PBE0-D3(BJ)//ωB97X-D3(BJ) run on the reactant complex of the gas-phase ligand exchange AlH(CH3)2 + BH3 → AlH2(CH3) + BH2CH3, singlet (remark: not checked against measurements) finished: H_rel (298 K, separated reactants as zero) = -190.2 kJ/mol
ωB97M-V//ωB97X-D3(BJ) run on intermediate of the gas-phase ligand exchange Pt(MeCp)(CH3)3 + AlH3 → PtH(MeCp)(CH3)2 + AlH2(CH3), singlet, with both the old and the new bonds (remark: not checked against measurements) finished: H_rel (298 K, separated reactants as zero) = -23.4 kJ/mol
ωB97M-V//ωB97X-D3(BJ) (ωB97X-V for some structures) run on reactant complex of the gas-phase oxidative addition Ru(cymene) + NH3 → RuH(cymene)(NH2), triplet; cymene: p-cymene (remark: not checked against measurements) finished: H_rel (298 K, separated reactants as zero) = -92.7 kJ/mol
ωB97M-V//ωB97X-D3(BJ) run on pre-reaction complex in the gas-phase reaction of HfCl4 with Si(OCH3)(OSiH3)3 to give Hf(OSi(OSiH3)3)Cl3 and CH3Cl, singlet; second reactant: a molecular model of a methoxy group; surface modeled: silica (remark: not checked against measurements) finished: H_rel (298 K, separated reactants as zero) = -104.0 kJ/mol